First-principles data

| Compound | Space group | System | Functional | Remark | Result |
|---|---|---|---|---|---|
| Au2In | P63/mmc | - | optB88-vdW | doubtful: it includes the strain energy of another functional's geometry | energy of formation -0.07 eV/atom |
| Mo₂S₂SeTe | #156 | +1% (0001) biaxial strain | rVV10 | - | lattice constant a 3.377 Å; lattice constant c 13.01 Å; density 5.978 g/cm³; mean distance to the nearest neighbour 2.529 Å; shortest distance from Se to its first shell of neighbours 2.581 Å; longest distance from Se to its first shell of neighbours 2.581 Å |